Formula, System, Method, Remark, Result
amorphous SiO2 with 4.1 F per nm², "etch step (*O)SiF3 + COF2(g) → *OCOF + SiF4(g) (COF2 breaking the last Si-O back bond; once the site has reacted with 1 HF), at the Si that starts bonded to F at 1.56, F at 1.57, F at 1.57 and O at 1.61 Å, whose 1.61 Å bond breaks, 1.45 nm² cell", HSE06-D3(BJ)//r²SCAN+rVV10 with a ωB97M-V cluster correction, "r2SCAN+rVV10 missed its lab check on barriers; one patch of a glass that a learned potential made; one site of one small amorphous model; the surface is metastable, as it has a lower form", "activation barrier (from the adsorbed state) 1.42 eV; transition-state energy (relative to the separated reactants) 1.21 eV; reverse barrier (from the adsorbed products) 1.89 eV; overall barrier (largest rise from any state to a later one, desorption included) 1.42 eV"
clean Si(001)-2×1 with rebonded SB steps, "reaction SnH4(g) → SnH3* + H* (dissociative adsorption) at two neighbouring rebonded atoms at a step's foot (bare Si and bare Si), 4.73 nm² cell", r²SCAN+rVV10, "this method missed its lab check on barriers; no saddle was found; the steps were kept buckled, though a level form with spins is lower in some methods", activation barrier (from the start of the path) 0.00 eV